Simulation summary

A substitutional Mg impurity at the In site in ordered In0.5Al0.5P in P-4m2 (dopant-favourable growth limit, (Δμ_Mg, Δμ_In) = (-1.25, -0.57) eV with respect to the elements) was studied in r2SCAN with HSE06 band edges (remark: not checked against measurements), where its formation energy with Fermi level at valence band top (charge +1) equals 1.82 eV, its formation energy with Fermi level at valence band top (charge 0) equals 1.39 eV, its formation energy with Fermi level at valence band top (charge -1) equals 1.46 eV and its formation energy with Fermi level in mid gap equals 0.32 eV.
the reaction Co(tmeda)Cl2* → CoCl2* + tmeda* on Co/Si-terminated CoSi(100) precovered with 6.4 Cl per nm² (1.56 nm² cell, tmeda: tetramethylethylenediamine) was studied in optB88-vdW//rev-vdW-DF2 (remark: the same calculation in rev-vdW-DF2 missed its lab check on clean surfaces' barriers; the barrier may be far too high, as the path may not begin at the reactant's lowest pose; any barrier to entering the layer is left out; only an estimate, as no saddle converged), where its energy of the transition state relative to the gas-phase reactant equals -0.51 eV.
A substitutional As impurity at the N site adjacent to a substitutional Zn impurity at the Ga site in Ga1 N1 (charge 0, spin 1/2, about Cs symmetry, nucleus: N with 3 Ga at 1.92 to 1.93 Å and 1 Zn at 1.96 Å, 3.25 Å from the atom with the most spin, mean of 2 alike) was studied in DD-PBE0 on HSE06 geometries, where its isotropic ¹⁴N hyperfine coupling a equals 7.11 MHz, its axial ¹⁴N hyperfine coupling b (A∥ = a + 2b) equals 3.88 MHz, its quadrupole coupling eQVzz/h of ¹⁴N equals -0.68 MHz and its net spin on the atom (in its Voronoi cell) equals 0.072 electrons.
Within r2SCAN on HSE06 geometries, Rh on In's site in bixbyite In2O3 in Ia-3 (charge +1, spin 1/2, on the In site with 6 O at a mean 2.18 Å, about Ci symmetry, nucleus: O with 1 Rh at 2.00 Å and 3 In at 2.21 to 2.28 Å, 2.0 Å from the atom with the most spin, mean of 2 alike) is found to have a quadrupole coupling eQVzz/h of ¹⁷O of -4.28 MHz and a net spin on the atom (in its Voronoi cell) of 0.042 electrons.
The band of the rock of CH3 bonded to Si (mixed with the antisymmetric Si-C stretch of CH3 bonded to Si; bend of OH bonded to two Zr; the 3rd highest in wavenumber of 3 such; 2 modes per cell) at the reacting site after the step O-H* + SiMe3(NMe2) → O-SiMe3* + HNMe2 on hydroxylated m-ZrO2(001) with 7.5 bridging OH/nm² (computational cell 1.1 nm² in area) was studied in PBEsol (remark: not checked against measurements; the product may have lower forms), where its infrared intensity (per cell, field normal to the surface) equals 9.0 km/mol.
the reaction Ti(CH3CH(CH3)O)3* → Ti(CH3CH(CH3)O)2* + CH3CH(CH3)O* on Si/Ti-terminated C54-TiSi2(131) (axes a < b < c) was studied in optB88-vdW//rev-vdW-DF2 (remark: this method puts whole depositions too far uphill), where its reaction energy (each species adsorbed separately) equals 0.28 eV.
Within r2SCAN, an O atom (bonded to 2 Ga and 1 Zn; 3.77 Å from the defect) at an O vacancy (charge 0; the missing O was bonded to 2 Ga and 1 Zn; nearest metals Ga at 1.5 Å, Ga at 1.6 Å, Zn at 2.4 Å, Zn at 3.1 Å and Ga at 3.2 Å) in amorphous Ga-Zn oxide (Ga:Zn = 2:1) (remark: such values missed their lab check; a learned potential made the glass) is found to have a quadrupole coupling C_Q of ¹⁷O of 5.42 MHz and a field-gradient asymmetry η of 0.69.
Within r2SCAN with a full core hole, an O atom (of a hydroxyl; neighbours Ga at 1.94 Å (which has 5 O), In at 2.09 Å (5 O); H at 0.987 Å; 0.99 Å from the defect) at interstitial H (charge +1; as a hydroxyl; nearest metals Ga at 2.4 Å, Ga at 2.6 Å, In at 2.6 Å, Ga at 2.8 Å and Ga at 2.9 Å) in amorphous oxide with a metal composition of In:Ga:Zn = 1:4:1 (remark: such values missed their lab check; a learned potential made the glass; includes a lasting rearrangement of the glass) is found to have a shift of the onset of the O K-edge absorption (relative to the same atom without the defect) of 1.43 eV and a shift of the centroid of the O K-edge absorption (relative to the same atom without the defect) of 1.41 eV.